Calculated properties

At the PBEsol on HSE06 bands with spin–orbit coupling level, holes in orthorhombic InAl₂N₃ [No. 36] (remark: Along at least one direction, the mobility isn't converged) shows a charge-carrier drift mobility μ at a temperature of 300 K of 21 cm2/V·s, a weighted mobility (T = 300 K) of 63 cm2/V·s, a diffusion constant at 300 K of 0.54 cm²/s, a momentum scattering time (300 K) of 24 fs, a conductivity effective mass m*c at T = 300 K of 2.0 m_0 and a total DOS mass md* at T = 300 K of 2.1 m_0. According to PBEsol on HSE06 bands, electrons in ZnAl2O4 spinel [Fd-3m] has a charge-carrier drift mobility μ at a temperature of 300 K of 280 cm2/V·s, a weighted mobility (T = 300 K) of 64 cm2/V·s, a diffusion constant at 300 K of 7.2 cm²/s, a momentum scattering time (300 K) of 61 fs, an acoustic phonon contribution to resistivity (to the nearest 5%) of 0.00 and a conductivity effective mass m*c at T = 300 K of 0.38 m_0. According to PBEsol on HSE06 bands with spin–orbit coupling, holes in HfZrO4 [P21] has a charge-carrier drift mobility μ at a temperature of 300 K of 8.7 cm2/V·s, a weighted mobility (T = 300 K) of 36 cm2/V·s, a diffusion constant at 300 K of 0.22 cm²/s, a momentum scattering time (300 K) of 10 fs, an acoustic phonon contribution to resistivity (to the nearest 5%) of 10 and a conductivity effective mass m*c at T = 300 K of 2.1 m_0. At the PBEsol on HSE06 bands with spin–orbit coupling level, holes in orthorhombic lead sulfide (PbS) [No. 62] shows a charge-carrier drift mobility μ at a temperature of 300 K of 120 cm2/V·s, a weighted mobility (T = 300 K) of 64 cm2/V·s, a diffusion constant at 300 K of 3.1 cm²/s, a momentum scattering time (300 K) of 25 fs, an acoustic phonon contribution to resistivity (to the nearest 5%) of 0.00 and a conductivity effective mass m*c at T = 300 K of 0.36 m_0. According to PBEsol on HSE06 bands with spin–orbit coupling, holes in cubic beryllium telluride (BeTe) [No. 216] has a charge-carrier drift mobility μ at a temperature of 300 K of 520 cm2/V·s, a weighted mobility (T = 300 K) of 260 cm2/V·s, a diffusion constant at 300 K of 13 cm²/s, a momentum scattering time (300 K) of 120 fs, an acoustic phonon contribution to resistivity (to the nearest 5%) of 30 and a conductivity effective mass m*c at T = 300 K of 0.40 m_0. According to PBEsol on HSE06 bands with spin–orbit coupling, holes in MgGeAs2 [I-42d] has a charge-carrier drift mobility μ at a temperature of 300 K of 560 cm2/V·s, a weighted mobility (T = 300 K) of 110 cm2/V·s, a diffusion constant at 300 K of 14 cm²/s, a momentum scattering time (300 K) of 110 fs, an acoustic phonon contribution to resistivity (to the nearest 5%) of 5 and a conductivity effective mass m*c at T = 300 K of 0.36 m_0. According to PBEsol on HSE06 bands, mobile electrons in orthorhombic disilicon dinitride oxide (Si₂ON₂) [No. 36] has a charge-carrier drift mobility μ at a temperature of 300 K of 280 cm2/V·s, a weighted mobility (T = 300 K) of 87 cm2/V·s, a diffusion constant at 300 K of 7.2 cm²/s, a momentum scattering time (300 K) of 74 fs, an acoustic phonon contribution to resistivity (to the nearest 5%) of 10 and a conductivity effective mass m*c at T = 300 K of 0.47 m_0. According to PBEsol on HSE06 bands, mobile electrons in hexagonal lithium peroxide [No. 194] has a charge-carrier drift mobility μ at a temperature of 300 K of 26 cm2/V·s, a weighted mobility (T = 300 K) of 40 cm2/V·s, a diffusion constant at 300 K of 0.67 cm²/s, a momentum scattering time (300 K) of 13 fs, an acoustic phonon contribution to resistivity (to the nearest 5%) of 5 and a conductivity effective mass m*c at T = 300 K of 0.89 m_0. According to PBEsol on HSE06 bands with spin–orbit coupling, holes in α-SnSe [Pnma] (remark: The mobility isn't shown to be converged with the carriers' mesh of wavevectors; Its two meshes differ by a factor of 1.5 or more, so the mobility and what follows from it may be far off) has a 300 K charge-carrier drift mobility parallel to the a-axis of 62 cm2/V·s, a b-axis drift mobility (300 K) of 160 cm2/V·s and a c-axis drift mobility (300 K) of 240 cm2/V·s. At the PBEsol on HSE06 bands level, electrons in zinc-blende AlAs [F-43m] (remark: The power factor isn't converged with the carriers' mesh of wavevectors) shows a charge-carrier drift mobility μ at a temperature of 300 K of 550 cm2/V·s, a weighted mobility (T = 300 K) of 350 cm2/V·s, a diffusion constant at 300 K of 14 cm²/s, a momentum scattering time (300 K) of 100 fs, an acoustic phonon contribution to resistivity (to the nearest 5%) of 15 and a conductivity effective mass m*c at T = 300 K of 0.33 m_0. According to PBEsol on HSE06 bands, mobile electrons in zincblende zinc sulfide [No. 216] has a charge-carrier drift mobility μ at a temperature of 300 K of 440 cm2/V·s, a weighted mobility (T = 300 K) of 40 cm2/V·s, a diffusion constant at 300 K of 11 cm²/s, a momentum scattering time (300 K) of 53 fs, an acoustic phonon contribution to resistivity (to the nearest 5%) of 0.00 and a conductivity effective mass m*c at T = 300 K of 0.21 m_0. According to PBEsol on HSE06 bands with spin–orbit coupling, mobile electrons in CuAu-I Ga₀.₅Al₀.₅As has a 300 K charge-carrier drift mobility parallel to the a-axis of 1600 cm2/V·s and a c-axis drift mobility (300 K) of 1700 cm2/V·s. At the PBEsol on HSE06 bands with spin–orbit coupling level, holes in CuAu-ordered In₀.₅Ga₀.₅P [No. 115] shows a 300 K charge-carrier drift mobility parallel to the a-axis of 310 cm2/V·s and a c-axis drift mobility (300 K) of 260 cm2/V·s. At the PBEsol on HSE06 bands with spin–orbit coupling level, mobile electrons in gamma-indium monoselenide (remark: The mobility isn't shown to be converged with the carriers' mesh of wavevectors) shows a charge-carrier drift mobility μ at a temperature of 300 K of 1300 cm2/V·s, a weighted mobility (T = 300 K) of 56 cm2/V·s, a diffusion constant at 300 K of 34 cm²/s, a momentum scattering time (300 K) of 95 fs, a conductivity effective mass m*c at T = 300 K of 0.13 m_0 and a total DOS mass md* at T = 300 K of 0.13 m_0. At the PBEsol on HSE06 bands level, electrons in ilmenite-type ZnGeO3 [R-3] shows a 300 K charge-carrier drift mobility parallel to the a-axis of 290 cm2/V·s and a c-axis drift mobility (300 K) of 210 cm2/V·s. At the PBEsol on HSE06 bands with spin–orbit coupling level, holes in polar orthorhombic hafnium oxide [No. 29] shows a 300 K charge-carrier drift mobility parallel to the a-axis of 15 cm2/V·s, a b-axis drift mobility (300 K) of 3.5 cm2/V·s and a c-axis drift mobility (300 K) of 6.9 cm2/V·s.